Compound; Symmetry; Case; Theory; Remark; Result
Ca₂MgAu₂; Immm, no. 71; -; DFT-LDA; -; density of states within about 0.2 eV of the Fermi level 0.536 states/eV per atom
wurtzite-derived Mg₂PN₃; -; -; GAM; -; bulk modulus 150 GPa
Ag₂AlBSe₄; I4̄, no. 82; -; DFT (PBEsol); -; formation energy -0.3 eV/atom
Sr₂AuAsO₆; C2/m, no. 12; -1.5% biaxial strain in the (010) plane; LMBJ; -; electron effective mass 2.62 m_e
ReNi₇; Fm3̄m, no. 225; -; DFT (r2SCAN); doubtful; formation energy 0.1 eV/atom
Ag2Li2TiS4; I-42m; -; DFT (PBEsol); -; volume 20 Å³/atom
AgNi₂IO₆; R3, no. 146; -; hybrid DFT (HSE06); not the ground state; formation energy -0.7 eV/atom
Nb₂Ta₂S₇Te; Pm, no. 6; -; TASK; -; density of states within about 0.4 eV of the Fermi level 0.552 states/eV per atom
LiRuBi₂O₆; R3, no. 146; -; DFT (r2SCAN); not the ground state; "hole mass (harmonic mean over directions) 1.286 m_e; largest spin moment on one atom 1.958 μB"
CsTaCl₃; P6₃/mmc, no. 194; -; hybrid DFT (HSE06); doubtful: the k-mesh, or the interpolation on it, may be too coarse; density of states within about 0.2 eV of the Fermi level 0.088 states/eV per atom
ordered Sn₀.₃₇₅Ge₀.₃₇₅Si₀.₂₅; R3m, no. 160; -; PET-MAD-S 1.6 (machine-learned potential); -; formation energy 0.1 eV/atom
Mg₂Hf₇O₁₆; R3̄, no. 148; -; DFT (r2SCAN); -; hole mass (harmonic mean over directions) 4.543 m_e